In$_{6}$Ti$_{5}$ (001) (Immm), 13.2 Å slab
functional: DFT (r2SCAN)
mean NN distance: 2.846 angstrom
film thickness (nucleus to nucleus): 11.81 angstrom
minimum distance between any two atoms: 2.803 angstrom

NbO$_{5}$Ta (C2), neutral niobium-site vacancy, 28-atom supercell
functional: vdW-DF
net magnetic moment of the simulation cell (spin only): 1 μB
maximum local spin moment: 0.490 μB